Task: estimate the r2SCAN result for Ca₆Mg₂N(111) surface in Fm3̄m, cubic (17.7 Å film).
Answer: E_vac − E_F 3.33 eV